Calculated properties

## BaTi2O3F4 [C2/m]
r²SCANh results
magnetic moment: 0.0 μB per atom

## Ca$_2$MgTe$_3$ [P2/m, no. 10], (11-3)-oriented surface
r²SCAN+rVV10 results
surface energy: 0.5 J/m²

## BaSnGe [P2$_1$2$_1$2$_1$, no. 19]
HSE06 results
theoretical least direct gap: 0.68 eV
theoretical band gap with spin-orbit coupling: 0.54 eV

## Ag$_3$CdGa$_2$ [P-62m, no. 189]
r²SCAN results
formation energy: 0.0 eV per atom

## LiHg$_2$Cd$_4$Ga [I4/mcm, no. 140], (101)-oriented surface
r²SCAN results
surface energy: 0.4 J/m²

## Ca$_2$V$_2$O$_7$ [C2/m, no. 12]
Meep, on r²SCAN with the gap of HSE06 results
wire-grid extinction ratio at 193 nm: 21.9 dB
wire-grid transmittance at 193 nm: 33 %

## Bi$_4$NiTe$_3$ [R3m, no. 160], (10-14)-oriented surface, spin-unpolarized
r²SCAN+rVV10 results
surface energy: 0.4 J/m²

## La$_2$BiV$_3$O$_{12}$ [C2/c, no. 15], temperature: 300
Boltzmann equation in the hybrid HSE06 results
mean width of the phonons, as a share of their frequency, in HSE06 at 300 K: 9.3 %

## BaAg$_2$Te$_2$ [Pnma, no. 62]
HSE06+D3 results
magnetic moment: 0.0 μB per atom

## Rb$_6$PdGe$_4$Cl$_{24}$ [C2/m, no. 12], (11-2)-oriented surface
r²SCAN+rVV10 results
surface energy: 0.2 J/m²

## ZrZnGa$_4$Al$_{10}$ [P4/mmm, no. 123]
r²SCAN results
phonon-limited resistivity at 300 K along the best direction: 7.96 μΩ cm
ratio of the highest to the lowest resistivity by direction: 2.65
phonon-limited resistivity at 77 K by Ziman's formula in r2SCAN: 1.41 μΩ cm
rise of the phonon-limited resistivity with temperature at 300 K in r2SCAN: 0.374 % per K
Drude lifetime of the electrons at 300 K in r2SCAN: 9.8 fs
plasma energy in r2SCAN: 7.06 eV

## TiCoRuAl [F-43m, no. 216]
PBEsol results
magnetic moment: 0.0 μB per atom